Task: estimate the r²SCAN+rVV10 result for PtTe$_{5}$ [Cmmm].
Answer: E$_{exf}$ per unit area 19.9 meV/Å^2, E$_{exf}$ per atom 81 meV atom⁻¹, interlayer binding energy for an energetically more favourable stacking 24.2 meV/Å^2, single-layer electronic density of states at the Fermi energy 0.25 per eV per atom and monolayer WF 4.41 eV

Q: What does r²SCAN+rVV10 give for tantalum iridium telluride (TaIrTe$_{4}$) [Cm]?
A: The E$_{exf}$ per unit area is 23.0 meV/Å^2, the E$_{exf}$ per atom is 92 meV atom⁻¹ and the electrostatic potential step across the monolayer is 0.02 eV.

Q: What does r²SCAN+rVV10 give for Cd2Br3Cl [Pm]?
A: The E$_{exf}$ per unit area is 12.0 meV/Å^2, the E$_{exf}$ per atom is 54 meV atom⁻¹, the electrostatic potential step across the monolayer is 0.05 eV, the layer height h from lowest to highest nucleus is 3.18 Å and the single-layer strain on separation from the parent crystal is -0.2 %.

Q: What does r²SCAN+rVV10 give for ThH2Br2 [R-3m]?
A: The E$_{exf}$ per unit area is 9.6 meV/Å^2, the E$_{exf}$ per atom is 25 meV atom⁻¹ and the interlayer binding energy for an energetically more favourable stacking is 14.8 meV/Å^2.

Task: estimate the r²SCAN+rVV10 result for Pt$_{3}$CoTe$_{8}$ [C2/m].
Answer: E$_{exf}$ per unit area 33.7 meV/Å^2, E$_{exf}$ per atom 154 meV atom⁻¹, interlayer binding energy for an energetically more favourable stacking 34.0 meV/Å^2, single-layer electronic density of states at the Fermi energy 0.21 per eV per atom and monolayer WF 5.00 eV

Q: What does r²SCAN+rVV10 give for ZrSe2S [P21/m]?
A: The E$_{exf}$ per unit area is 20.4 meV/Å^2, the E$_{exf}$ per atom is 51 meV atom⁻¹, the monolayer E$_{vac}$ − E$_{VBM}$ is 5.55 eV, the 1L electron affinity is 4.58 eV and the layer height h from lowest to highest nucleus is 6.43 Å.

Q: What does r²SCAN+rVV10 give for CaTc2O8 [P-3m1]?
A: The E$_{exf}$ per unit area is 22.4 meV/Å^2, the E$_{exf}$ per atom is 70 meV atom⁻¹, the monolayer E$_{vac}$ − E$_{VBM}$ is 9.09 eV and the 1L electron affinity is 5.15 eV.

Task: estimate the r²SCAN+rVV10 result for Ca$_{2}$ICl$_{3}$ [C2/m].
Answer: E$_{exf}$ per unit area 8.1 meV/Å^2, E$_{exf}$ per atom 41 meV atom⁻¹, monolayer E$_{vac}$ − E$_{VBM}$ 7.02 eV and 1L electron affinity 2.33 eV

Task: estimate the r²SCAN+rVV10 result for FeSbO2At [P21/m].
Answer: E$_{exf}$ per unit area 19.7 meV/Å^2, E$_{exf}$ per atom 56 meV atom⁻¹, monolayer E$_{vac}$ − E$_{VBM}$ 4.38 eV and 1L electron affinity 4.10 eV

Task: estimate the r²SCAN+rVV10 result for YPSe$_{2}$S$_{2}$ [P$\bar{1}$].
Answer: E$_{exf}$ per unit area 13.5 meV/Å^2, E$_{exf}$ per atom 50 meV atom⁻¹, monolayer E$_{vac}$ − E$_{VBM}$ 6.47 eV and 1L electron affinity 4.46 eV

Q: What does r²SCAN+U+rVV10 give for VIn$_{2}$Cl$_{2}$F$_{2}$ [C2/m]?
A: The E$_{exf}$ per unit area is 16.2 meV/Å^2, the E$_{exf}$ per atom is 51 meV atom⁻¹, the monolayer E$_{vac}$ − E$_{VBM}$ is 4.84 eV and the 1L electron affinity is 3.16 eV.

Q: What does r²SCAN+rVV10 give for CaHPO3·H2O [P21/c]?
A: The E$_{exf}$ per unit area is 23.3 meV/Å^2, the E$_{exf}$ per atom is 34 meV atom⁻¹, the E$_{exf}$ (unrelaxed layer) is 41.0 meV/Å^2, the monolayer E$_{vac}$ − E$_{VBM}$ is 7.50 eV and the 1L electron affinity is 0.65 eV.

Q: What does r²SCAN+rVV10 give for aluminum monoselenide (AlSe) [R3m]?
A: The E$_{exf}$ per unit area is 14.3 meV/Å^2, the E$_{exf}$ per atom is 44 meV atom⁻¹, the monolayer E$_{vac}$ − E$_{VBM}$ is 6.07 eV and the 1L electron affinity is 3.78 eV.

Task: estimate the r²SCAN+rVV10 result for C$_{14}$H$_{7}$NaO$_{8}$ [P$\bar{1}$].
Answer: E$_{exf}$ per unit area 16.1 meV/Å^2, E$_{exf}$ per atom 22 meV atom⁻¹, monolayer E$_{vac}$ − E$_{VBM}$ 6.16 eV and 1L electron affinity 3.98 eV

Task: estimate the r²SCAN+rVV10 result for Co2TaS3 [P21/m].
Answer: E$_{exf}$ per unit area 22.9 meV/Å^2, E$_{exf}$ per atom 70 meV atom⁻¹, monolayer WF 4.84 eV, layer height h from lowest to highest nucleus 3.32 Å and interlayer spacing in the crystal 5.76 Å

Q: What does r²SCAN+rVV10 give for yttrium oxyiodide (YOI) [P4/nmm]?
A: The E$_{exf}$ per unit area is 16.2 meV/Å^2, the E$_{exf}$ per atom is 42 meV atom⁻¹ and the monolayer E$_{vac}$ − E$_{VBM}$ is 6.60 eV.

Q: What does r²SCAN+rVV10 give for RuCu$_{2}$O$_{5}$ [P4mm]?
A: The E$_{exf}$ per unit area is 9.4 meV/Å^2, the E$_{exf}$ per atom is 34 meV atom⁻¹, the interlayer binding energy for an energetically more favourable stacking is 11.6 meV/Å^2 and the electrostatic potential step across the monolayer is 0.87 eV.

Task: estimate the r²SCAN+rVV10 result for MnZrS4 [P2/m].
Answer: E$_{exf}$ per unit area 19.5 meV/Å^2, E$_{exf}$ per atom 69 meV atom⁻¹, monolayer E$_{vac}$ − E$_{VBM}$ 6.26 eV and 1L electron affinity 5.72 eV

Q: What does r²SCAN+rVV10 give for Sr6RhPd [C2/m]?
A: The E$_{exf}$ per unit area is 42.9 meV/Å^2, the E$_{exf}$ per atom is 280 meV atom⁻¹, the single-layer electronic density of states at the Fermi energy is 0.36 per eV per atom, the monolayer WF is 2.48 eV and the layer height h from lowest to highest nucleus is 3.92 Å.

Q: What does r²SCAN+rVV10 give for AlPt$_{2}$Ba$_{2}$ [R$\bar{3}$m]?
A: The E$_{exf}$ per unit area is 33.9 meV/Å^2, the E$_{exf}$ per atom is 111 meV atom⁻¹, the interlayer binding energy for an energetically more favourable stacking is 35.4 meV/Å^2, the single-layer electronic density of states at the Fermi energy is 0.84 per eV per atom and the monolayer WF is 2.82 eV.

Q: What does r²SCAN+rVV10 give for MnNi$_{2}$Te$_{6}$ [C2/m]?
A: The E$_{exf}$ per unit area is 27.0 meV/Å^2, the E$_{exf}$ per atom is 113 meV atom⁻¹, the interlayer binding energy for an energetically more favourable stacking is 28.4 meV/Å^2, the single-layer electronic density of states at the Fermi energy is 0.51 per eV per atom and the monolayer WF is 4.76 eV.

Q: What does r²SCAN+rVV10 give for CeS$_{2}$I$_{2}$ [P$\bar{1}$]?
A: The E$_{exf}$ per unit area is 12.7 meV/Å^2, the E$_{exf}$ per atom is 63 meV atom⁻¹ and the monolayer E$_{vac}$ − E$_{VBM}$ is 6.42 eV.

Task: estimate the r²SCAN+rVV10 result for MnTaS4 [P2/m].
Answer: E$_{exf}$ per unit area 21.0 meV/Å^2, E$_{exf}$ per atom 72 meV atom⁻¹, interlayer binding energy for an energetically more favourable stacking 21.3 meV/Å^2, single-layer electronic density of states at the Fermi energy 0.32 per eV per atom and monolayer WF 5.64 eV

Task: estimate the r²SCAN+rVV10 result for PbS$_{2}$O$_{3}$ [Pbca].
Answer: E$_{exf}$ per unit area 34.2 meV/Å^2, E$_{exf}$ per atom 70 meV atom⁻¹ and monolayer E$_{vac}$ − E$_{VBM}$ 6.62 eV

Task: estimate the r²SCAN+rVV10 result for Pt$_{2}$CoSe$_{6}$ [C2/m].
Answer: E$_{exf}$ per unit area 28.4 meV/Å^2, E$_{exf}$ per atom 108 meV atom⁻¹, interlayer binding energy for an energetically more favourable stacking 37.2 meV/Å^2, single-layer electronic density of states at the Fermi energy 0.39 per eV per atom and monolayer WF 5.70 eV

Q: What does r²SCAN+rVV10 give for CaSrN [P3m1]?
A: The E$_{exf}$ per unit area is 68.8 meV/Å^2, the E$_{exf}$ per atom is 271 meV atom⁻¹, the interlayer binding energy for an energetically more favourable stacking is 69.5 meV/Å^2, the single-layer electronic density of states at the Fermi energy is 0.52 per eV per atom and the electrostatic potential step across the monolayer is 0.10 eV.

Task: estimate the r²SCAN+U+rVV10 result for PdFe$_{2}$Br$_{6}$Cl$_{2}$ [P$\bar{3}$].
Answer: E$_{exf}$ per unit area 12.1 meV/Å^2, E$_{exf}$ per atom 41 meV atom⁻¹, monolayer E$_{vac}$ − E$_{VBM}$ 7.48 eV and 1L electron affinity 6.28 eV

Task: estimate the r²SCAN+rVV10 result for Sc$_{2}$Se$_{5}$O$_{13}$ [P$\bar{1}$].
Answer: E$_{exf}$ per unit area 32.5 meV/Å^2, E$_{exf}$ per atom 42 meV atom⁻¹, monolayer E$_{vac}$ − E$_{VBM}$ 6.61 eV and 1L electron affinity 2.94 eV

Q: What does r²SCAN+rVV10 give for PtMgSr$_{2}$ [R3m]?
A: The E$_{exf}$ per unit area is 36.6 meV/Å^2, the E$_{exf}$ per atom is 162 meV atom⁻¹, the single-layer electronic density of states at the Fermi energy is 0.58 per eV per atom, the monolayer WF is 2.60 eV and the layer height h from lowest to highest nucleus is 4.08 Å.

Q: What does r²SCAN+rVV10 give for GaSiTe [R$\bar{3}$m]?
A: The E$_{exf}$ per unit area is 16.3 meV/Å^2, the E$_{exf}$ per atom is 37 meV atom⁻¹ and the monolayer E$_{vac}$ − E$_{VBM}$ is 5.28 eV.

Task: estimate the r²SCAN+rVV10 result for Sb$_{4}$Te$_{3}$Se$_{3}$ [Cm].
Answer: E$_{exf}$ per unit area 19.2 meV/Å^2, E$_{exf}$ per atom 57 meV atom⁻¹ and electrostatic potential step across the monolayer 0.23 eV

Q: What does r²SCAN+rVV10 give for Pt$_{2}$SbS$_{6}$ [C2/m]?
A: The E$_{exf}$ per unit area is 20.5 meV/Å^2, the E$_{exf}$ per atom is 76 meV atom⁻¹, the single-layer electronic density of states at the Fermi energy is 0.32 per eV per atom, the monolayer WF is 4.99 eV and the layer height h from lowest to highest nucleus is 2.94 Å.